Calculated properties

Within r2SCAN, a Ga atom (bonded to 4 O; 3.80 Å from the defect) at an O vacancy (charge 0; the missing O was bonded to 2 Ga and 1 Zn; nearest metals Zn at 1.5 Å, Ga at 1.5 Å, Ga at 2.6 Å, In at 3.3 Å and In at 3.8 Å) in underdense amorphous InGaZnO<sub>4</sub> of density 5.24 g/cm³ (remark: not checked against measurements; a learned potential made the glass; includes a lasting rearrangement of the glass; with the core hole its sign may differ) is found to have an initial-state Ga 1s binding energy relative to the average for gallium in the defect-free film of -0.16 eV and a Ga 1s BE shift (initial state only, same atom, defective minus pristine) of -0.42 eV.